Hf4Se5S3 (Pm)
functional: DD-RSH-CAM+SOC
calculated band gap: 1.15 eV

RhCo3Ni2 (Amm2)
functional: r²SCAN
longitudinal wave speed c$_{L}$ in a polycrystal: 6.026 km/s
speed of sound (shear waves, polycrystal): 3.115 km/s
Debye temperature from elastic wave velocities: 462.6 K

Mn$_{5}$B$_{6}$ (#65), FM spin arrangement
functional: HSE
net magnetic moment μ: 1.33 Bohr magnetons per atom

ZnAg$_{2}$SiS$_{2}$Te$_{2}$ (#8)
functional: r²SCAN
calculated band gap: 0.87 eV